Simulation summary

Ga4PaPdSb (P4/mmm); DFT-r2SCAN; bulk modulus 99 GPa